Relaxed structures from a DFT study of Al on Si's site next to Ti on Hf's site in HfSiO4 (I41/amd)

They can include metastable forms and reference structures, such as a clean host or a free molecule. Learned potentials proposed many of the starting structures, and made any amorphous part.

A periodic cell (AlHf29O120Si29Ti, charge +1, net moment 2 μB), relaxed in HSE06:
180
Lattice="9.8859 3.2953 8.9375 3.2953 -9.8859 -8.9375 -3.2953 9.8859 -8.9375" pbc="T T T"
O 0.014 1.222 -15.971
O 1.21 -3.288 -14.488
O 1.208 -0.009 -13.827
Hf 3.281 -0.001 -13.407
Si 0.035 3.3 -13.406
O 3.301 -2.087 -12.996
O 3.181 2.031 -12.996
O 0.035 2.088 -12.34
O 0.025 4.512 -12.334
Si 3.296 -3.299 -11.917
Hf 0.014 0 -11.936
Si 3.312 3.22 -11.934
O 2.09 -0.03 -11.503
O 4.516 0.002 -11.494
O -2.09 6.6 -11.507
O 4.559 3.191 -10.898
O 2.085 -3.298 -10.838
O 4.51 -3.303 -10.84
O 2.118 3.339 -10.847
Si 3.302 -6.591 -10.424
Si 3.297 -0.007 -10.422
Hf 0.008 3.304 -10.434
Hf 6.603 3.357 -10.359
O 6.591 -1.235 -9.999
O 0.041 1.223 -10.038
O 6.597 1.204 -10.015
O -0.003 5.384 -10.011
O 3.285 1.212 -9.354
O 3.286 -7.805 -9.348
O 3.315 -5.385 -9.338
O 3.305 -1.216 -9.345
O 3.332 5.367 -9.347
Si 0.05 0.009 -8.971
Hf 3.29 -3.295 -8.934
Si 6.591 -0.002 -8.934
Hf 3.29 3.288 -8.925
Si 0.002 6.598 -8.935
Hf -3.289 9.881 -8.933
O 1.206 -3.291 -8.519
O 5.373 -3.323 -8.525
O 1.212 3.304 -8.53
O 5.375 3.306 -8.514
O 7.805 3.309 -8.502
O 1.225 0.002 -7.862
O 5.38 -0.011 -7.855
O 7.801 -0.015 -7.856
O -1.211 6.606 -7.86
O 1.214 6.601 -7.858
O 5.41 -6.606 -7.826
Hf 3.287 -6.586 -7.455
Si -0.004 3.304 -7.452
Si 6.577 -3.361 -7.438
Hf 3.294 -0.005 -7.439
Si 6.586 3.3 -7.431
Hf 3.296 6.595 -7.434
O 3.298 -4.512 -7.029
O 3.297 -2.087 -7.031
O 3.291 2.085 -7.038
O 9.882 2.087 -7.043
O 3.287 4.508 -7.03
O 6.528 -4.592 -6.375
O 6.592 -2.139 -6.364
O -0.006 2.087 -6.382
O 6.584 2.078 -6.37
O -0.005 4.517 -6.376
O 6.585 4.517 -6.364
O 0.002 8.726 -6.368
Ti 6.443 -6.612 -6.039
Si 3.296 -3.298 -5.955
Hf 6.586 -0.016 -5.964
Si 3.287 3.293 -5.955
Si 9.882 3.297 -5.966
Hf -0.004 6.605 -5.961
Hf 6.596 6.602 -5.935
O 8.67 -0.007 -5.551
O 4.565 -6.571 -5.547
O 2.059 0.002 -5.539
O 4.496 -0.005 -5.544
O 2.082 6.584 -5.541
O 4.508 6.577 -5.529
O 8.713 6.593 -5.545
O 8.26 -6.438 -5.344
O 2.081 -3.292 -4.88
O 4.509 -3.307 -4.876
O 8.669 -3.327 -4.886
O 2.075 3.285 -4.88
O 4.502 3.289 -4.882
O 8.67 3.302 -4.896
O 2.074 9.906 -4.864
Hf 6.597 -3.293 -4.477
Si 3.278 -0.004 -4.471
Si 9.882 0.003 -4.474
Hf -0.008 3.301 -4.471
Hf 6.589 3.291 -4.478
Si 3.291 6.553 -4.464
O 6.685 -5.439 -4.094
O 6.585 -1.224 -4.063
O -0.055 1.211 -4.064
O 6.589 1.202 -4.062
O -0.002 5.378 -4.06
O 6.598 5.382 -4.05
O 6.588 7.807 -4.051
O 3.289 -1.217 -3.394
O 9.885 -1.203 -3.396
O 3.288 1.204 -3.386
O 9.88 1.218 -3.403
O 3.289 5.352 -3.378
O 3.292 7.765 -3.384
O 9.901 -5.311 -3.227
Hf 3.295 -3.292 -2.978
Si 6.588 -0.008 -2.984
Hf 3.294 3.276 -2.973
Si 6.594 6.593 -2.974
Hf 9.891 -3.277 -2.937
Hf 3.291 9.775 -2.946
O 5.39 -3.341 -2.575
O 7.803 -3.288 -2.564
O 11.973 -3.273 -2.554
O 1.218 3.281 -2.56
O 5.383 3.287 -2.581
O 7.818 3.296 -2.588
O 5.369 9.884 -2.561
O 1.195 0.005 -1.914
O 5.375 -0.012 -1.906
O 7.798 -0.011 -1.906
O 5.38 6.593 -1.896
O 7.812 6.6 -1.907
Si 6.596 -3.308 -1.486
Hf 3.291 -0.003 -1.492
Hf 9.884 0.013 -1.498
Si 6.604 3.292 -1.526
Hf 3.292 6.553 -1.466
Si 6.588 9.888 -1.489
O 3.304 -2.079 -1.079
O 9.882 -2.057 -1.056
O 3.319 2.075 -1.054
O 9.912 2.088 -1.098
O 9.882 -4.479 -0.987
O 3.321 4.486 -1.046
O 6.576 -2.092 -0.41
O 6.61 2.081 -0.445
O 6.607 4.508 -0.45
O 6.589 8.674 -0.414
O 6.589 11.098 -0.412
Si 9.882 -3.246 0.044
Hf 6.581 -0.012 -0.006
Si 3.34 3.277 0.035
Hf 6.586 6.602 -0.002
O 2.08 0.017 0.409
O 4.505 0.021 0.414
O 8.659 0.022 0.417
O 4.502 6.549 0.427
O 8.672 6.586 0.407
O 8.702 3.305 1.009
O 11.1 -3.252 1.11
O 8.671 -3.246 1.115
O 4.532 3.28 1.142
Hf 6.665 3.304 1.375
Si 9.875 0.011 1.49
Si 3.291 0.053 1.489
Hf 6.59 9.885 1.492
O 6.59 -1.188 1.914
O 6.532 1.253 1.915
O 6.565 5.363 1.895
O 6.593 7.795 1.9
O 3.274 1.298 2.547
O 9.875 -1.194 2.58
O 9.869 1.227 2.562
Si 6.574 0.032 2.985
Hf 9.845 3.305 2.961
Si 6.587 6.581 2.976
O 7.707 3.307 3.244
O 7.781 0.032 4.076
O 7.797 6.574 4.055
Al 6.514 3.471 4.441
Hf 9.885 0.008 4.465
O 9.834 2.09 4.869
O 6.561 2.049 5.55
Si 9.864 3.296 5.952
O 8.651 3.259 7.03

A periodic cell (AlHf29O120Si29Ti, net moment 1 μB), relaxed in HSE06:
180
Lattice="9.8859 3.2953 8.9375 3.2953 -9.8859 -8.9375 -3.2953 9.8859 -8.9375" pbc="T T T"
O 0.004 1.219 -15.972
Si 0 0.001 -14.903
O 1.213 -3.296 -14.485
O 1.216 0.01 -13.829
Hf 3.3 0.02 -13.404
Si 0.025 3.3 -13.407
O 3.293 -2.075 -12.998
O 3.281 2.101 -13.046
O 0.017 2.084 -12.346
O 0.016 4.513 -12.337
Si 3.296 -3.29 -11.921
Hf 0.008 -0.002 -11.935
Si 3.294 3.294 -11.948
O 2.089 0.012 -11.512
O 4.504 0.002 -11.5
O -2.081 6.595 -11.5
O 2.081 3.299 -10.865
O 4.49 3.294 -10.851
O 2.085 -3.297 -10.843
O 4.506 -3.293 -10.841
Si 3.299 -6.588 -10.429
Si 3.294 0.001 -10.425
Hf 0.007 3.3 -10.431
Hf 6.582 3.289 -10.428
O 6.588 -1.235 -9.994
O 0.028 1.217 -10.041
O 6.59 1.196 -9.954
O -0.004 5.385 -10.009
O 3.293 -1.214 -9.352
O 3.301 -7.797 -9.347
O 3.306 -5.381 -9.345
O 3.296 1.211 -9.347
O 3.289 5.382 -9.341
Si 0.033 0.002 -8.972
Hf 3.293 -3.293 -8.938
Si 6.589 -0.03 -8.911
Hf 3.296 3.295 -8.946
Hf 9.878 3.291 -8.942
Si -0.001 6.602 -8.936
O 1.21 -3.303 -8.527
O 5.374 -3.332 -8.517
O 1.21 3.306 -8.535
O 5.368 3.29 -8.518
O 7.806 3.291 -8.512
O 1.222 0.002 -7.873
O -1.211 6.608 -7.857
O 1.209 6.612 -7.856
O 5.396 -6.592 -7.817
O 5.378 -0.043 -7.835
O 7.803 -0.044 -7.837
Hf 3.282 -6.59 -7.462
Si 0 3.307 -7.452
Si 6.589 -3.37 -7.444
Hf 3.293 0 -7.438
Si 6.586 3.284 -7.447
Hf 3.294 6.593 -7.438
O 3.295 -4.515 -7.029
O 3.291 -2.089 -7.036
O 3.292 2.084 -7.035
O 9.886 2.081 -7.036
O 3.289 4.511 -7.031
O 6.583 -4.62 -6.388
O 6.591 -2.161 -6.358
O 0.007 2.093 -6.381
O 6.586 2.066 -6.373
O -0.001 4.523 -6.379
O 6.588 4.5 -6.37
O 0.001 8.742 -6.365
Ti 6.437 -6.592 -6.003
Si 3.292 -3.298 -5.957
Hf 6.588 -0.03 -5.953
Si 3.291 3.296 -5.959
Hf 0 6.613 -5.961
Hf 6.592 6.591 -5.947
O 8.71 6.593 -5.553
O 4.559 -6.587 -5.548
O 2.077 0.002 -5.544
O 4.505 -0.006 -5.537
O 8.674 -0.016 -5.542
O 2.084 6.6 -5.544
O 4.509 6.588 -5.536
O 2.08 -3.293 -4.88
O 4.507 -3.306 -4.885
O 8.665 -3.32 -4.879
O 2.08 3.295 -4.881
O 4.505 3.292 -4.883
O 8.674 3.293 -4.891
O 2.075 9.906 -4.879
Hf 6.59 -3.319 -4.463
Si 3.287 0 -4.468
Si 9.888 -0.009 -4.468
Hf -0.007 3.299 -4.473
Hf 6.589 3.285 -4.479
Si 3.294 6.592 -4.462
O 6.578 -5.399 -4.108
O 6.586 -1.225 -4.057
O -0.027 1.214 -4.062
O 6.591 1.201 -4.058
O 0.004 5.387 -4.063
O 6.599 5.376 -4.056
O 6.601 7.799 -4.058
O 3.292 -1.213 -3.392
O 9.887 -1.214 -3.389
O 3.293 1.212 -3.388
O 9.888 1.213 -3.404
O 3.293 5.373 -3.39
O 3.293 7.798 -3.386
O 9.885 -5.329 -3.292
Hf 3.292 -3.288 -2.98
Si 6.589 -0.01 -2.981
Hf 3.291 3.294 -2.976
Si 6.596 6.589 -2.979
Hf 9.884 -3.319 -2.946
Hf 3.297 9.899 -2.943
O 5.372 -3.306 -2.563
O 7.79 -3.301 -2.561
O 11.971 -3.279 -2.559
O 1.212 3.293 -2.569
O 5.379 3.291 -2.571
O 7.811 3.292 -2.578
O 5.384 9.866 -2.558
O 1.212 -0.002 -1.912
O 5.376 -0.007 -1.903
O 7.801 -0.007 -1.904
O 5.383 6.589 -1.902
O 7.811 6.592 -1.907
Si 6.582 -3.297 -1.484
Hf 3.29 0.007 -1.489
Hf 9.886 -0.004 -1.498
Si 6.598 3.293 -1.507
Hf 3.293 6.583 -1.49
Si 6.594 9.881 -1.485
O 3.296 -2.073 -1.074
O 9.877 -2.076 -1.058
O 3.285 2.087 -1.066
O 9.918 2.082 -1.103
O 3.286 4.501 -1.067
O 9.881 -4.506 -1.023
O 6.583 -2.081 -0.41
O 6.601 2.079 -0.431
O 6.603 4.508 -0.432
O 6.599 8.668 -0.407
O 6.588 11.091 -0.407
Si 9.878 -3.284 0.022
Hf 6.584 -0.004 -0.002
Si 3.311 3.294 0.019
Hf 6.586 6.59 0
O 2.078 0.029 0.416
O 4.504 0.033 0.416
O 8.665 0.016 0.417
O 4.507 6.553 0.419
O 8.669 6.582 0.414
O 8.689 3.298 1.004
O 8.669 -3.278 1.101
O 11.096 -3.28 1.094
O 4.514 3.294 1.088
Hf 6.63 3.294 1.434
Si 9.884 0 1.488
Si 3.291 0.069 1.491
Hf 6.591 9.879 1.497
O 6.59 -1.197 1.904
O 6.546 1.236 1.922
O 6.548 5.354 1.92
O 6.594 7.786 1.905
O 3.286 1.318 2.548
O 9.884 -1.21 2.569
O 9.891 1.215 2.559
Hf 9.859 3.3 2.949
Si 6.585 0.009 2.988
Si 6.584 6.578 2.988
O 7.802 3.295 3.247
O 5.214 3.292 3.395
O 7.803 0.006 4.055
O 7.802 6.582 4.054
Hf 9.878 0.005 4.469
Al 6.663 3.29 4.514
O 9.858 2.086 4.876
O 6.593 2.025 5.65
Si 9.879 3.298 5.954
O 8.681 3.297 7.048

A periodic cell (AlHf29O120Si29Ti, charge -1), relaxed in HSE06:
180
Lattice="9.8859 3.2953 8.9375 3.2953 -9.8859 -8.9375 -3.2953 9.8859 -8.9375" pbc="T T T"
O 0.002 1.209 -15.971
Si 0.002 -0.002 -14.897
O 1.214 -3.294 -14.482
O 1.214 0.001 -13.823
Hf 3.302 0.036 -13.411
Si 0.074 3.298 -13.417
O 3.295 -2.072 -13
O 3.304 2.087 -13.012
O 0.03 2.085 -12.338
O 0.029 4.509 -12.331
Si 3.297 -3.284 -11.922
Hf 0.006 0.002 -11.926
Si 3.295 3.295 -11.94
O 2.083 0.007 -11.505
O 4.503 -0.008 -11.494
O -2.079 6.593 -11.498
O 2.082 3.297 -10.854
O 2.086 -3.292 -10.844
O 4.508 -3.288 -10.843
O 4.486 3.294 -10.832
Si 3.3 -6.588 -10.422
Si 3.291 -0.002 -10.424
Hf 0.01 3.298 -10.435
Hf 6.583 3.292 -10.446
O 6.588 -1.229 -9.994
O 0.01 1.216 -10.03
O 6.591 1.199 -9.955
O -0.002 5.384 -10.007
O 3.306 -7.8 -9.347
O 3.309 -5.375 -9.347
O 3.287 -1.215 -9.348
O 3.291 1.208 -9.345
O 3.295 5.384 -9.341
Si 0.005 0 -8.958
Hf 3.297 -3.298 -8.935
Si 6.585 -0.025 -8.911
Hf 3.3 3.295 -8.947
Si 0.002 6.6 -8.934
O 1.213 -3.296 -8.524
O 5.377 -3.323 -8.521
O 1.214 3.303 -8.529
O 5.37 3.291 -8.512
O 7.809 3.287 -8.509
O 5.388 -6.59 -7.853
O 1.204 0.002 -7.869
O -1.209 6.606 -7.856
O 1.214 6.607 -7.856
O 5.372 -0.036 -7.836
O 7.8 -0.037 -7.837
Si 0.002 3.308 -7.45
Hf 3.338 -6.59 -7.426
Si 6.59 -3.359 -7.445
Hf 3.277 -0.001 -7.438
Si 6.589 3.284 -7.447
Hf 3.306 6.593 -7.44
O 3.296 -4.505 -7.031
O 3.291 -2.084 -7.032
O 3.29 2.082 -7.033
O 9.887 2.077 -7.031
O 3.293 4.511 -7.031
O 6.589 -4.592 -6.384
O 6.59 -2.144 -6.365
O 0 2.095 -6.377
O 6.587 2.067 -6.37
O 0.002 4.524 -6.376
O 6.595 4.499 -6.367
O -0.001 8.727 -6.372
Ti 6.67 -6.591 -6.003
Si 3.294 -3.295 -5.954
Hf 6.583 -0.031 -5.951
Si 3.292 3.295 -5.96
Hf 0.004 6.616 -5.958
Hf 6.619 6.59 -5.949
O 4.587 -6.587 -5.551
O 2.064 0 -5.546
O 4.497 -0.007 -5.538
O 8.673 -0.01 -5.539
O 2.09 6.599 -5.545
O 4.52 6.59 -5.538
O 8.725 6.591 -5.537
O 2.081 -3.294 -4.879
O 4.507 -3.297 -4.88
O 8.67 -3.308 -4.881
O 2.08 3.297 -4.884
O 4.506 3.292 -4.885
O 8.674 3.292 -4.884
O 2.08 9.897 -4.881
Hf 6.596 -3.334 -4.471
Si 3.275 -0.003 -4.472
Si 9.887 -0.008 -4.464
Hf -0.009 3.299 -4.469
Hf 6.591 3.285 -4.472
Si 3.304 6.597 -4.466
O 6.599 -5.383 -4.073
O 6.586 -1.226 -4.059
O -0.028 1.216 -4.06
O 6.588 1.2 -4.056
O 0.005 5.389 -4.06
O 6.605 5.375 -4.055
O 6.607 7.801 -4.056
O 3.286 -1.214 -3.393
O 9.888 -1.213 -3.386
O 3.288 1.211 -3.396
O 9.887 1.213 -3.399
O 3.297 5.376 -3.398
O 3.299 7.802 -3.388
O 9.86 -5.336 -3.292
Hf 3.297 -3.295 -2.979
Si 6.587 -0.014 -2.981
Hf 3.291 3.295 -2.983
Si 6.601 6.589 -2.979
Hf 9.885 -3.332 -2.946
Hf 3.293 9.917 -2.948
O 5.375 -3.301 -2.559
O 7.797 -3.289 -2.556
O 11.974 -3.282 -2.557
O 1.211 3.295 -2.569
O 5.379 3.293 -2.572
O 7.805 3.292 -2.569
O 5.384 9.872 -2.557
O 1.21 -0.003 -1.917
O 5.373 -0.011 -1.906
O 7.8 -0.006 -1.905
O 5.385 6.591 -1.906
O 7.813 6.59 -1.905
Si 6.587 -3.293 -1.484
Hf 3.288 0.005 -1.493
Hf 9.887 -0.007 -1.496
Si 6.59 3.293 -1.494
Hf 3.297 6.59 -1.495
Si 6.594 9.882 -1.484
O 3.296 -2.076 -1.074
O 9.893 -2.077 -1.054
O 3.283 2.086 -1.087
O 9.9 2.081 -1.093
O 3.284 4.505 -1.088
O 9.897 -4.505 -1.02
O 6.588 -2.08 -0.407
O 6.583 2.077 -0.425
O 6.586 4.51 -0.425
O 6.597 8.67 -0.407
O 6.59 11.093 -0.406
Hf 13.172 -6.588 -0.002
Si 9.902 -3.284 0.029
Hf 6.586 0.003 0.004
Si 3.282 3.296 -0.004
Hf 6.591 6.585 0.004
O 2.079 0.023 0.411
O 4.502 0.025 0.411
O 8.672 0.003 0.414
O 4.506 6.564 0.413
O 8.674 6.595 0.412
O 8.664 3.297 1.025
O 8.685 -3.28 1.1
O 11.116 -3.28 1.104
O 4.493 3.295 1.057
Si 9.886 0 1.489
Si 3.291 0.06 1.49
Hf 6.576 3.295 1.493
Hf 6.59 9.882 1.497
O 6.592 -1.212 1.91
O 6.575 1.205 1.896
O 6.576 5.385 1.896
O 6.594 7.802 1.911
O 9.89 -1.21 2.57
O 9.884 1.213 2.561
O 3.29 1.292 2.552
Si 6.589 0.004 2.986
Hf 9.817 3.3 2.957
Si 6.589 6.586 2.986
O 5.2 3.293 3.311
O 7.775 3.296 3.281
O 7.805 0.005 4.056
O 7.805 6.586 4.056
Hf 9.878 0.006 4.47
Al 6.517 3.293 4.468
O 9.857 2.084 4.878
O 6.568 2.037 5.647
Si 9.872 3.298 5.953
O 8.681 3.297 7.051

A periodic cell (AlHf29O120Si29Ti, charge +1, net moment 2 μB), relaxed in DD-r2SCAN (26.9% exact exchange):
180
Lattice="9.8282 3.2761 8.9057 3.2761 -9.8282 -8.9057 -3.2761 9.8282 -8.9057" pbc="T T T"
O 0.011 1.217 -15.911
O 1.204 -3.267 -14.433
O 1.202 -0.005 -13.784
Hf 3.262 0.007 -13.359
Si 0.023 3.283 -13.357
O 3.167 2.038 -12.957
O 3.283 -2.068 -12.945
O 0.028 2.074 -12.302
O 0.018 4.489 -12.294
Si 3.277 -3.277 -11.875
Hf 0.014 0.002 -11.896
Si 3.282 3.231 -11.899
O 2.08 -0.021 -11.463
O 4.494 0.012 -11.452
O -2.078 6.562 -11.464
O 4.521 3.187 -10.861
O 2.07 -3.278 -10.805
O 4.485 -3.284 -10.805
O 2.095 3.318 -10.811
Si 3.28 -6.552 -10.389
Si 3.28 -0.003 -10.387
Hf 0.008 3.287 -10.396
Hf 6.552 3.338 -10.317
O 6.551 -1.233 -9.96
O 0.046 1.219 -10.003
O 6.555 1.198 -9.975
O -0.006 5.353 -9.971
O 3.264 -7.761 -9.32
O 3.295 -5.352 -9.31
O 3.288 -1.21 -9.321
O 3.269 1.207 -9.324
O 3.306 5.338 -9.315
Hf 3.27 -3.275 -8.904
Si 0.056 0.009 -8.944
Si 6.553 -0.003 -8.903
Hf 3.267 3.27 -8.9
Si -0.001 6.562 -8.903
Hf -3.273 9.823 -8.903
O 1.2 -3.274 -8.488
O 5.341 -3.309 -8.489
O 1.205 3.287 -8.496
O 5.339 3.284 -8.479
O 7.758 3.288 -8.469
O 5.376 -6.569 -7.792
O 1.225 0.002 -7.842
O 5.348 -0.016 -7.831
O 7.758 -0.019 -7.833
O -1.207 6.57 -7.835
O 1.206 6.566 -7.833
Hf 3.264 -6.548 -7.433
Si 6.541 -3.347 -7.412
Hf 3.28 -0.003 -7.414
Si -0.005 3.287 -7.426
Si 6.546 3.277 -7.404
Hf 3.274 6.557 -7.408
O 3.277 -4.489 -7
O 3.278 -2.074 -7.004
O 3.271 2.07 -7.01
O 9.823 2.074 -7.015
O 3.266 4.484 -7.001
O 6.501 -4.581 -6.362
O -0.002 2.075 -6.364
O 6.545 2.06 -6.352
O -0.008 4.495 -6.357
O 6.553 -2.134 -6.343
O 6.545 4.489 -6.346
O 0.003 8.679 -6.347
Ti 6.385 -6.566 -5.994
Si 3.276 -3.279 -5.935
Hf 6.548 -0.025 -5.94
Si 3.268 3.273 -5.935
Si 9.824 3.279 -5.946
Hf -0.005 6.57 -5.94
Hf 6.554 6.562 -5.916
O 4.529 -6.534 -5.523
O 2.051 0.002 -5.515
O 4.474 -0.007 -5.519
O 8.617 -0.009 -5.528
O 2.066 6.544 -5.517
O 4.481 6.535 -5.505
O 8.654 6.555 -5.523
O 2.066 -3.272 -4.869
O 4.483 -3.29 -4.865
O 8.616 -3.312 -4.873
O 2.061 3.266 -4.866
O 4.476 3.268 -4.869
O 8.617 3.282 -4.883
O 2.064 9.854 -4.847
Hf 6.553 -3.293 -4.455
Si 3.263 -0.005 -4.454
Si 9.824 0.004 -4.459
Hf -0.008 3.283 -4.456
Hf 6.549 3.268 -4.462
Si 3.27 6.509 -4.449
O 6.625 -5.4 -4.09
O 6.547 -1.223 -4.043
O -0.053 1.206 -4.046
O 6.55 1.193 -4.043
O -0.003 5.348 -4.042
O 6.558 5.346 -4.032
O 6.548 7.762 -4.034
O 3.269 -1.212 -3.385
O 9.826 -1.198 -3.389
O 3.269 1.198 -3.377
O 9.821 1.213 -3.396
O 3.269 5.315 -3.369
O 3.271 7.714 -3.375
O 9.832 -5.281 -3.224
Hf 3.274 -3.272 -2.967
Si 6.548 -0.013 -2.974
Hf 3.274 3.254 -2.96
Si 6.553 6.553 -2.964
Hf 9.828 -3.256 -2.93
Hf 3.273 9.704 -2.936
O 5.35 -3.313 -2.556
O 5.349 3.265 -2.567
O 7.774 3.275 -2.576
O 7.755 -3.274 -2.55
O 11.898 -3.254 -2.542
O 1.21 3.263 -2.548
O 5.333 9.827 -2.548
O 1.186 0.005 -1.909
O 5.341 -0.012 -1.902
O 7.754 -0.011 -1.903
O 5.344 6.553 -1.895
O 7.766 6.561 -1.904
Si 6.552 -3.286 -1.48
Hf 3.27 -0.002 -1.485
Hf 9.825 0.014 -1.494
Si 6.566 3.272 -1.522
Hf 3.272 6.509 -1.459
Si 6.549 9.831 -1.484
O 3.279 -2.063 -1.069
O 9.82 -2.044 -1.051
O 9.862 2.075 -1.095
O 9.821 -4.455 -0.983
O 3.295 2.061 -1.042
O 3.3 4.458 -1.034
O 6.569 4.484 -0.455
O 6.538 -2.075 -0.411
O 6.574 2.068 -0.447
O 6.551 8.622 -0.417
O 6.548 11.036 -0.415
Si 9.82 -3.227 0.041
Hf 6.541 -0.011 -0.006
Si 3.321 3.256 0.042
Hf 6.548 6.563 -0.004
O 2.064 0.021 0.415
O 4.479 0.026 0.419
O 8.606 0.024 0.42
O 4.478 6.509 0.429
O 8.618 6.547 0.41
O 8.656 3.286 0.993
O 8.616 -3.228 1.106
O 11.034 -3.235 1.098
O 4.513 3.258 1.134
Hf 6.632 3.288 1.364
Si 9.819 0.009 1.483
Si 3.271 0.059 1.487
Hf 6.55 9.828 1.486
O 6.548 -1.181 1.909
O 6.494 1.253 1.92
O 6.527 5.33 1.892
O 6.554 7.751 1.897
O 9.817 1.219 2.547
O 3.255 1.298 2.54
O 9.817 -1.191 2.564
Hf 9.802 3.285 2.943
Si 6.538 0.031 2.975
Si 6.547 6.543 2.965
O 7.697 3.288 3.222
O 4.997 3.373 3.555
O 7.752 6.533 4.036
O 7.741 0.021 4.056
Hf 9.827 0.007 4.447
Al 6.539 3.448 4.425
O 9.776 2.076 4.854
O 6.55 2.028 5.525
Si 9.805 3.277 5.93
O 8.59 3.237 6.994

A periodic cell (AlHf29O120Si29Ti, net moment 1 μB), relaxed in DD-r2SCAN (26.9% exact exchange):
180
Lattice="9.8282 3.2761 8.9057 3.2761 -9.8282 -8.9057 -3.2761 9.8282 -8.9057" pbc="T T T"
O 0.004 1.215 -15.911
Si 0 0.002 -14.85
O 1.207 -3.275 -14.43
O 1.21 0.012 -13.785
Hf 3.279 0.021 -13.355
Si 0.02 3.282 -13.359
O 3.257 2.089 -12.996
O 3.273 -2.059 -12.948
O 0.015 2.072 -12.307
O 0.014 4.489 -12.298
Si 3.276 -3.269 -11.879
Hf 0.008 -0.001 -11.893
Si 3.272 3.276 -11.905
O 2.075 0.013 -11.467
O 4.478 0.004 -11.455
O -2.068 6.558 -11.456
O 2.07 -3.276 -10.809
O 4.481 -3.272 -10.806
O 2.066 3.281 -10.829
O 4.464 3.276 -10.817
Si 3.279 -6.548 -10.393
Si 3.275 0.002 -10.388
Hf 0.005 3.282 -10.394
Hf 6.543 3.271 -10.392
O 6.549 -1.228 -9.955
O 0.028 1.213 -10.002
O -0.005 5.354 -9.969
O 6.551 1.192 -9.915
O 3.281 -7.752 -9.318
O 3.287 -5.346 -9.316
O 3.273 -1.208 -9.323
O 3.277 1.207 -9.318
O 3.269 5.35 -9.312
Hf 3.274 -3.272 -8.906
Si 0.034 0.003 -8.941
Si 6.551 -0.029 -8.88
Hf 3.276 3.278 -8.915
Hf 9.82 3.273 -8.911
Si -0.002 6.566 -8.904
O 1.204 -3.283 -8.493
O 5.341 -3.313 -8.481
O 1.204 3.288 -8.501
O 5.335 3.272 -8.484
O 7.762 3.273 -8.478
O 5.363 -6.552 -7.792
O 1.217 0.004 -7.849
O 5.344 -0.042 -7.811
O 7.759 -0.044 -7.814
O -1.206 6.572 -7.833
O 1.203 6.576 -7.832
Hf 3.261 -6.55 -7.437
Si 6.55 -3.351 -7.417
Hf 3.274 0.001 -7.412
Si 0 3.29 -7.426
Si 6.547 3.265 -7.422
Hf 3.274 6.556 -7.412
O 3.276 -4.49 -7
O 3.271 -2.074 -7.007
O 3.272 2.071 -7.006
O 9.828 2.068 -7.008
O 3.269 4.488 -7.003
O 6.545 -4.597 -6.369
O 0.007 2.081 -6.362
O 6.547 2.052 -6.355
O -0.001 4.501 -6.361
O 6.549 4.476 -6.353
O 6.553 -2.147 -6.339
O 0.001 8.693 -6.346
Ti 6.389 -6.552 -5.979
Si 3.272 -3.278 -5.936
Hf 6.55 -0.031 -5.932
Si 3.271 3.278 -5.938
Hf 0 6.578 -5.941
Hf 6.553 6.553 -5.927
O 4.529 -6.547 -5.524
O 2.063 0.004 -5.52
O 4.481 -0.005 -5.513
O 8.621 -0.015 -5.519
O 2.069 6.564 -5.52
O 4.483 6.551 -5.512
O 8.654 6.555 -5.53
O 2.066 -3.273 -4.867
O 4.482 -3.286 -4.872
O 8.612 -3.302 -4.866
O 2.065 3.277 -4.868
O 4.48 3.275 -4.87
O 8.621 3.275 -4.879
O 2.061 9.852 -4.867
Si 3.268 0.002 -4.452
Si 9.829 -0.008 -4.452
Hf -0.007 3.282 -4.457
Hf 6.55 3.267 -4.464
Hf 6.55 -3.299 -4.447
Si 3.274 6.555 -4.446
O 6.533 -5.364 -4.089
O 6.547 -1.219 -4.038
O -0.027 1.21 -4.044
O 6.552 1.197 -4.04
O 6.56 5.343 -4.038
O 0.003 5.355 -4.045
O 6.562 7.757 -4.04
O 3.273 -1.206 -3.385
O 9.829 -1.207 -3.382
O 3.274 1.208 -3.38
O 9.83 1.209 -3.397
O 3.273 5.341 -3.382
O 3.273 7.756 -3.379
O 9.827 -5.295 -3.285
Hf 3.272 -3.267 -2.969
Si 6.55 -0.009 -2.97
Hf 3.271 3.276 -2.966
Si 6.556 6.551 -2.969
Hf 9.825 -3.297 -2.936
Hf 3.277 9.841 -2.934
O 1.206 3.275 -2.557
O 5.346 3.273 -2.559
O 7.767 3.274 -2.567
O 5.338 -3.285 -2.55
O 7.746 -3.281 -2.548
O 11.899 -3.258 -2.546
O 5.35 9.809 -2.545
O 1.207 0 -1.91
O 5.343 -0.005 -1.9
O 7.757 -0.006 -1.902
O 5.349 6.552 -1.899
O 7.766 6.555 -1.905
Si 6.543 -3.276 -1.479
Hf 3.271 0.009 -1.483
Hf 9.828 -0.003 -1.493
Si 6.56 3.275 -1.504
Hf 3.273 6.545 -1.485
Si 6.555 9.824 -1.48
O 3.276 -2.057 -1.066
O 9.818 -2.062 -1.051
O 3.265 2.075 -1.058
O 9.86 2.069 -1.095
O 3.265 4.477 -1.059
O 9.822 -4.48 -1.016
O 6.545 -2.065 -0.413
O 6.564 2.066 -0.435
O 6.566 4.485 -0.437
O 6.56 8.617 -0.41
O 6.549 11.029 -0.41
Si 9.819 -3.264 0.021
Hf 6.545 -0.002 -0.001
Si 3.293 3.276 0.02
Hf 6.547 6.553 0
O 2.063 0.032 0.419
O 4.479 0.035 0.418
O 8.613 0.018 0.419
O 4.481 6.516 0.421
O 8.616 6.545 0.417
O 8.638 3.28 0.995
O 8.616 -3.257 1.092
O 11.031 -3.259 1.085
O 4.493 3.276 1.077
Hf 6.593 3.276 1.425
Si 9.826 0.001 1.482
Si 3.271 0.072 1.486
Hf 6.552 9.823 1.491
O 6.551 -1.191 1.901
O 6.507 1.232 1.918
O 6.508 5.321 1.916
O 6.554 7.743 1.901
O 9.834 1.21 2.545
O 3.267 1.317 2.535
O 9.826 -1.204 2.555
Hf 9.804 3.282 2.938
Si 6.546 0.011 2.976
Si 6.545 6.54 2.977
O 7.76 3.277 3.236
O 5.182 3.274 3.388
O 7.758 0.008 4.035
O 7.758 6.545 4.034
Hf 9.82 0.006 4.452
Al 6.632 3.272 4.499
O 9.8 2.074 4.863
O 6.555 2.013 5.625
Si 9.821 3.28 5.933
O 8.628 3.28 7.019
